Crystal, Space group, Case, Theory, Remark, Result
zinc-blende gallium(III) arsenide, F-43m, "Br in an interstitial position, in the most stable geometry along its diffusion pathway", HSE06 hybrid DFT, the same calculation in r2SCAN missed its lab check, "relaxation volume for q = +1, E_F at the VBM 30.8 Å^3; defect relaxation volume in charge state +1 at E_F = E_CBM 49.6 Å^3"
WC, P-6m2, "S trapped at a vacancy of W, S next to 2 C", r2SCAN meta-GGA, "rough, from a coarse k-mesh", defect relaxation volume 2.5 Å^3